Simulation summary

We ran DFT (PBE) on the H2N-Si-CH2-Si-SH dimer structure and found that its strain plus steric repulsion energy is 0.72 eV per dimer.

When the H3C–Si(O)(O)–O–Si(O)–OH dimer under +0.5% strain is calculated with DFT (PBE), the strain plus steric repulsion energy is 0.81 eV per dimer and the ionization energy (IE) is 4.79 eV.

When the F–Si–O–Si–H dimer structure under +1% strain is calculated with DFT (PBE), the strain plus steric repulsion energy is -0.01 eV per dimer and the ionization energy (IE) is 5.55 eV.

We ran DFT (PBE) on NC–Si(O)–NH–Si–CCH dimers at +1% strain and found that its strain plus steric repulsion energy is 0.92 eV per dimer and its ionization energy (IE) is 5.57 eV.

We ran DFT (PBE) on the H–Si–S–Si–OCH3 dimer configuration under +0.5% strain and found that its strain plus steric repulsion energy is 0.14 eV per dimer and its ionization energy (IE) is 4.36 eV.

We ran DFT (PBE) on the H3CO–Si–O–Si(NH)–CN surface dimer under +1.5% strain and found that its strain plus steric repulsion energy is 0.70 eV per dimer and its ionization energy (IE) is 5.75 eV.

When the HO–Si–NH–Si(NH)–F surface dimer under −1% strain is calculated with DFT (PBE), the strain plus steric repulsion energy is 0.71 eV per dimer.

We ran DFT (PBE) on the NC-Si-CH2-Si-CH3 dimer configuration (strain ε = −1%) and found that its strain plus steric repulsion energy is 1.09 eV per dimer and its ionization energy (IE) is 5.91 eV.